compound; system; theory; remark; Ru-C bond length (min) [Å]; longest Ru–C bond length [Å]; vertical distance above the highest heavy atom of the adsorbate-free surface [Å]
HfO₂(001) (monoclinic, fluorinated, bridging F: 7.6 nm⁻²); Ru atom (bonded to 10 C) of intact adsorbed Ru(EtCp)2, surface coverage 0.95 nm⁻²; r2SCAN+rVV10; "one of several forms of this termination; the surface is metastable, as it has a lower form"; 2.16; 2.20; 3.6